{"compound": "Ca3Pd2Ag intermetallic", "space_group": "P4/mmm, no. 123", "system": "Cu dopant on an Ag site, substituted fraction x = 1/4", "method": "r2SCAN+SOC", "D(E) averaged from about 0.4 eV below to about 0.4 eV above EF [states/eV per atom]": 0.379}
{"compound": "ordered MnP0.5As0.5", "space_group": "Pmn21, no. 31", "system": "neutral P antisite on the Mn site (site 2 of 2), 32 atoms/cell", "method": "BEEF-vdW", "D(E) averaged from about 0.4 eV below to about 0.4 eV above EF [states/eV per atom]": 0.607, "degree of spin polarisation around EF [%]": -37.82, "total spin moment ms of the cell [μB]": 18.02, "maximum spin magnetic moment on a single atom [μB]": 2.073}
{"compound": "Mo3Ir2Cu3 intermetallic", "space_group": "R32, no. 155", "method": "HSE06 hybrid DFT", "D(E) averaged from about 0.4 eV below to about 0.4 eV above EF [states/eV per atom]": 0.508}
{"compound": "CoNiGe", "space_group": "Pmc21", "method": "DFT-LDA", "D(E) averaged from about 0.4 eV below to about 0.4 eV above EF [states/eV per atom]": 0.864}